DFT results

## K2ZrTaN6 in P4/mmm, ordering with P4/mmm symmetry, 67% of pairs unlike
DFT-r2SCAN results
crystallographic density Dx: 4.806 g/cm3
nearest-neighbor distance averaged over all atoms: 2.247 Å

## NbPt6Sn in P4/mmm
DFT-r2SCAN results
crystallographic density Dx: 17.88 g/cm3
nearest-neighbor distance averaged over all atoms: 2.782 Å
a-axis length: 3.992 Å
c-axis lattice parameter: 8.052 Å
average of the 12 shortest interatomic distances from the Nb site: 2.787 Å

## Ti2AuAg in I4/mmm
DFT-r2SCAN results
crystallographic density Dx: 9.955 g/cm3
nearest-neighbor distance averaged over all atoms: 2.854 Å
a-axis length: 4.037 Å
c-axis lattice parameter: 8.201 Å
minimum pair distance r_min around Au sites: 2.854 Å

## Ru2Si in P-62m
DFT-r2SCAN results
crystallographic density Dx: 9.759 g/cm3
nearest-neighbor distance averaged over all atoms: 2.497 Å
a-axis length: 6.988 Å
c-axis lattice parameter: 2.779 Å
d_avg (Ru site to first-shell neighbours): 2.646 Å
experiment: Ru2Si (Pnma): density 9.749 g/cm³ (X-ray)

## AgIn in P4mm, Cmm2 starting geometry
DFT-r2SCAN results
crystallographic density Dx: 8.856 g/cm3
nearest-neighbor distance averaged over all atoms: 2.973 Å
a-axis length: 3.154 Å
c-axis lattice parameter: 12.59 Å
minimum pair distance r_min around Ag sites: 2.886 Å

## ThCr2Si2-type NpCo2Si2
DFT-PBEsol results
crystallographic density Dx: 9.773 g/cm3
nearest-neighbor distance averaged over all atoms: 2.387 Å
a-axis length: 3.777 Å
c-axis lattice parameter: 9.792 Å
average of the 4 shortest interatomic distances from the Co site: 2.248 Å
experiment: a = 3.877, c = 9.732 Å (ThCr2Si2 type)

## Cu2ZnO4 in I4_1/a
DFT-r2SCAN results
crystallographic density Dx: 6.270 g/cm3
nearest-neighbor distance averaged over all atoms: 1.872 Å
a-axis length: 5.348 Å
c-axis lattice parameter: 9.500 Å
average of the 4 shortest interatomic distances from the Cu site: 1.835 Å

## VNi3Si2 in P-6m2
DFT-r2SCAN results
crystallographic density Dx: 6.826 g/cm3
nearest-neighbor distance averaged over all atoms: 2.366 Å
a-axis length: 4.035 Å
c-axis lattice parameter: 4.886 Å
average of the 11 shortest interatomic distances from the V site: 2.514 Å

## cubic vacancy-ordered double perovskite rubidium hexaiodotellurate
DFT-r2SCAN results
crystallographic density Dx: 4.320 g/cm3
nearest-neighbor distance averaged over all atoms: 3.218 Å
a-axis length: 11.77 Å
d_avg (I site to first-shell neighbours): 2.948 Å

## Re5Si in Cmmm
DFT-PBEsol results
crystallographic density Dx: 18.59 g/cm3
nearest-neighbor distance averaged over all atoms: 2.673 Å
a-axis length: 3.907 Å
lattice parameter b: 11.18 Å
c-axis lattice parameter: 3.921 Å
average of the 12 shortest interatomic distances from the Si site: 2.732 Å

## AlZrSc5Sn in Amm2
DFT-r2SCAN results
crystallographic density Dx: 4.328 g/cm3
nearest-neighbor distance averaged over all atoms: 3.087 Å
a-axis length: 5.101 Å
lattice parameter b: 6.316 Å
c-axis lattice parameter: 11.00 Å
average of the 12 shortest interatomic distances from the Al site: 3.141 Å

## Pb4BiSbBr2 in Imma
DFT-r2SCAN results
crystallographic density Dx: 8.010 g/cm3
nearest-neighbor distance averaged over all atoms: 3.195 Å
a-axis length: 9.194 Å
lattice parameter b: 13.05 Å
c-axis lattice parameter: 9.117 Å

## PuRhIn in P-62m
DFT-PBEsol results
remark: not the ground state
crystallographic density Dx: 12.41 g/cm3
nearest-neighbor distance averaged over all atoms: 2.818 Å
a-axis length: 7.345 Å
c-axis lattice parameter: 3.968 Å
average of the 12 shortest interatomic distances from the In site: 3.082 Å

## W2Fe6SiGe3 in I4mm
DFT-r2SCAN results
crystallographic density Dx: 11.19 g/cm3
nearest-neighbor distance averaged over all atoms: 2.431 Å
a-axis length: 3.929 Å
c-axis lattice parameter: 18.24 Å
d_avg (Fe site to first-shell neighbours): 2.606 Å

## C4F4S3 in P-1
r2SCAN+D3(BJ) results
crystallographic density Dx: 2.106 g/cm3
nearest-neighbor distance averaged over all atoms: 1.486 Å
a-axis length: 6.886 Å
lattice parameter b: 7.367 Å
c-axis lattice parameter: 7.422 Å
d_avg (F site to first-shell neighbours): 1.485 Å

## Zn2SiS4 in I-42d
DFT-HSE06 results
crystallographic density Dx: 3.343 g/cm3
nearest-neighbor distance averaged over all atoms: 2.186 Å
a-axis length: 8.469 Å
c-axis lattice parameter: 7.953 Å
d_avg (S site to first-shell neighbours): 2.129 Å

## TiTa2VC4 in R3m
DFT-r2SCAN results
crystallographic density Dx: 10.17 g/cm3
nearest-neighbor distance averaged over all atoms: 2.171 Å
a-axis length: 3.093 Å
c-axis lattice parameter: 30.10 Å
average of the 6 shortest interatomic distances from the V site: 2.132 Å

## IrSeSO8 in Cm
rev-vdW-DF2 results
crystallographic density Dx: 4.716 g/cm3
nearest-neighbor distance averaged over all atoms: 1.633 Å
a-axis length: 9.527 Å
lattice parameter b: 6.834 Å
c-axis lattice parameter: 4.757 Å
∠(a, c) of the conventional cell: 101.3 degrees

## RhAg6 in I4/mmm
DFT-PBEsol results
crystallographic density Dx: 11.02 g/cm3
nearest-neighbor distance averaged over all atoms: 2.800 Å
a-axis length: 2.808 Å
c-axis lattice parameter: 28.67 Å
average of the 12 shortest interatomic distances from the Rh site: 2.796 Å

## Ca2HfSe4 in P2_1/m
DFT-HSE06 results
crystallographic density Dx: 4.759 g/cm3
nearest-neighbor distance averaged over all atoms: 2.614 Å
a-axis length: 7.085 Å
lattice parameter b: 7.292 Å
c-axis lattice parameter: 8.108 Å
∠(a, c) of the conventional cell: 106.8 degrees

## Ba2PtNiO6 in Fm-3m
DFT-PBEsol results
crystallographic density Dx: 8.143 g/cm3
nearest-neighbor distance averaged over all atoms: 2.152 Å
a-axis length: 7.986 Å
average of the 9 shortest interatomic distances from the Ba site: 2.824 Å

## Pd2Ge in P6_3/mmc
DFT-r2SCAN results
crystallographic density Dx: 10.56 g/cm3
nearest-neighbor distance averaged over all atoms: 2.591 Å
a-axis length: 4.279 Å
c-axis lattice parameter: 5.664 Å
d_avg (Pd site to first-shell neighbours): 2.800 Å
experiment: Pd2Ge (Fe2P type, P-62m): density 10.69 g/cm³ (X-ray density)

## ScTaRu in Pmmm
DFT-r2SCAN results
crystallographic density Dx: 10.47 g/cm3
nearest-neighbor distance averaged over all atoms: 2.765 Å
a-axis length: 4.469 Å
lattice parameter b: 4.567 Å
c-axis lattice parameter: 10.16 Å
d_avg (Ta site to first-shell neighbours): 2.933 Å

## Mo3AsP2 in R32, ordering with R32 symmetry, 42% of pairs unlike
DFT-r2SCAN results
crystallographic density Dx: 7.840 g/cm3
nearest-neighbor distance averaged over all atoms: 2.461 Å
a-axis length: 5.667 Å
c-axis lattice parameter: 19.41 Å